Computed values

pristine Cu(111), reaction [C4H9S]* + HfCp2Me2 → Me* + [C4H9S]Hf(C5H5)2Me (HfCp2Me2 = bis(cyclopentadienyl)dimethylhafnium) at a full inhibitor layer of butanethiol (bound by BuSH → C4H9S* + ½ H2; 6.1 per nm²), less one molecule per cell,, 1.48 nm² of surface per supercell by rev-vdW-DF2//r2SCAN+rVV10 (remark: not checked against measurements; a structure isn't fully relaxed; from a constrained structure, not a true saddle) => ETS − E(separated reactants) 3.54 eV, barrier height measured from the adsorbed state 4.04 eV
surface product of (t-BuN)2Mo(NMe2)2 + O-H* → O-Mo(N-t-Bu)2(NMe2)* + NHMe2 on a-HfO₂ with 6.7 OH sites per square nanometer, reaction Mo(NtBu)2(NMe2)* + H2 → MoH(NtBu)2* + HNMe2, 2.39 nm² of surface per supercell by HSE06-D3(BJ)//r2SCAN+rVV10 (remark: not checked against measurements; one patch of a glass that a learned potential made) => ETS − E(separated reactants) 1.37 eV, E(adsorbed products) − E(separated reactants) -0.17 eV, overall reaction energy, separated reactants to separated products 0.74 eV, energy required to desorb the gaseous product 0.91 eV
clean TiN (100) facet, reaction Mo(CO)6 → Mo(CO)5* + CO* at a full inhibitor layer of 1,2,4-triazole (bound by triazole → C2H2N3* + ½ H2; 5.6 per nm²), 1.78 nm² of surface per supercell by r2SCAN+rVV10 (remark: not checked against measurements; from a constrained structure, not a true saddle; its electronic state is in doubt) => ETS − E(separated reactants) 3.77 eV, barrier height measured from the adsorbed state 4.44 eV, inhibitor-induced shift in transition-state energy (inhibited minus uninhibited surface, each at its best site) 4.85 eV
pristine Ru(0001), reaction Ru(EtCp)2 → C14H17Ru* + H* (by C-H scission; Ru(EtCp)2 = bis(ethylcyclopentadienyl)ruthenium) at a full inhibitor layer of phenol (bound by phenol → C6H5O* + ½ H2; 2.5 per nm²), less one molecule per cell,, 1.57 nm² of surface per supercell by rev-vdW-DF2//r2SCAN+rVV10 (remark: not checked against measurements; an unconfirmed saddle) => ETS − E(separated reactants) 0.05 eV, barrier height measured from the adsorbed state 0.93 eV, inhibitor-induced shift in transition-state energy (inhibited minus uninhibited surface, each at its best site) 1.88 eV
pristine W(110), reaction [C5H14NSi]* + Y(MeCp)3 → MeCp* + [C5H14NSi]Y(MeCp)2* (Y(MeCp)3 = tris(methylcyclopentadienyl)yttrium) at a full inhibitor layer of (dimethylamino)trimethylsilane (bound by SiMe3(NMe2) → SiC5H14N* + ½ H2; 2.0 per nm²), 1.48 nm² of surface per supercell by r2SCAN+rVV10 (remark: not checked against measurements; from a constrained structure, not a true saddle) => ETS − E(separated reactants) 1.09 eV, barrier height measured from the adsorbed state 1.86 eV
amorphous Al₂O₃ surface with an OH density of 7.2 nm⁻², reaction O-H* + MoO2(acac)2 → O-MoO2(acac)* + Hacac (MoO2(acac)2 = bis(acetylacetonato)dioxomolybdenum) at a full inhibitor layer of acetylacetone (enol) (bound by Hacac + OH* → C5H7O2* + H2O; 3.6 per nm²), less one molecule per cell,, 1.11 nm² of surface per supercell by ωB97M-V//r2SCAN+rVV10 (remark: not checked against measurements; one patch of a glass that a learned potential made; the inhibitors move aside, over an unknown barrier; the slab has a lower form; the top may be a constrained point on the way into the layer) => ETS − E(separated reactants) -0.09 eV
pristine Mo(110), reaction MoO2Br2 → MoOBr2* + O* at a full inhibitor layer of butanethiol (bound by BuSH → C4H9S* + ½ H2; 5.9 per nm²), 1.54 nm² of surface per supercell by rev-vdW-DF2//r2SCAN+rVV10 (remark: not checked against measurements; from a constrained structure, not a true saddle; the inhibitors move aside, over an unknown barrier; the top may be a constrained point on the way into the layer) => ETS − E(separated reactants) 1.78 eV, inhibitor-induced shift in transition-state energy (inhibited minus uninhibited surface, each at its best site) 6.78 eV
amorphous SiO₂ surface with an OH density of 4.1 nm⁻², reaction O-H* + HfCl4 → O-HfCl3* + HCl at a full inhibitor layer of octylphosphonic acid (bound by OctPO3H2 + OH* → PC8H18O3* + H2O; 4.1 per nm²), less one molecule per cell,, 1.45 nm² of surface per supercell by optB88-vdW//r2SCAN+rVV10 (remark: not checked against measurements; one patch of a glass that a learned potential made; the reference layer relaxed to a lower form; the slab has a lower form; the top may be a constrained point on the way into the layer) => ETS − E(separated reactants) -0.31 eV, inhibitor-induced shift in transition-state energy (inhibited minus uninhibited surface, each at its best site) 0.38 eV
H/Si(110) (1 H on each first-layer Si), reaction Si-H* + RuO4 → Si-(RuO4·H)*, 1.25 nm² of surface per supercell by HSE06-D3(BJ)//r2SCAN+rVV10 (remark: r2SCAN+rVV10 missed its lab check on barriers; a lower path may exist) => ETS − E(separated reactants) -0.22 eV
GaN(0001) fully covered by OH and H₂O in a 3:1 ratio, one per top Ga site, reaction MoF6 → MoF5* + F*, 1.05 nm² of surface per supercell by rev-vdW-DF2//r2SCAN+rVV10 (remark: r2SCAN+rVV10 missed its lab check on barriers; other bonds change too; the polar slab has an unscreened field; the saddle may be that of another motion; the slab has a lower form) => ETS − E(separated reactants) -0.13 eV
amorphous RuO₂ film on Ru(0001) bearing 3.8 OH/nm² (model of the native oxide on Ru), reaction Ru(tmm)(CO)3 → Ru(tmm)(CO)2* + CO (Ru(tmm)(CO)3 = tricarbonyl(trimethylenemethane)ruthenium) at a full inhibitor layer of butylphosphonic acid (bound by BuPO3H2 + OH* → PC4H10O3* + H2O; 3.8 per nm²), less one molecule per cell,, 1.57 nm² of surface per supercell by r2SCAN+rVV10 (remark: not checked against measurements; from a constrained structure, not a true saddle; its electronic state is in doubt; one patch of a glass that a learned potential made; the reference layer relaxed to a lower form) => ETS − E(separated reactants) 2.95 eV, inhibitor-induced shift in transition-state energy (inhibited minus uninhibited surface, each at its best site) 2.63 eV